DFT results

* reduced-density amorphous InGaZnO4 (ρ = 4.75 g cm⁻³), O atom (bonded to 2 In, 1 Ga and 1 Zn; 3.92 Å from the defect) at interstitial H (charge +1; as a hydroxyl; nearest metals Ga at 2.5 Å, Ga at 2.5 Å, Zn at 2.6 Å, In at 2.9 Å and In at 3.2 Å): LAK on r²SCAN geometries (remark: such values missed their lab check; a learned potential made the glass; the structure isn't a minimum in HSE06) nuclear quadrupole coupling constant C_Q of ¹⁷O -2.32 MHz
* alpha-quartz SiO2 (P3221), B on Si's site next to C on Si's site, charge 0, C1 symmetry, atom: the defect's B, with 3 O as neighbours: r2SCAN Einstein frequency along the stiffest axis (all other atoms fixed) 1144 cm⁻¹, Einstein-oscillator wavenumber ν̃_E for one atom vibrating along its second-stiffest axis in an otherwise rigid lattice 1106 cm⁻¹, lowest vibrational wavenumber from the single-atom partial Hessian (all other atoms frozen) 576 cm⁻¹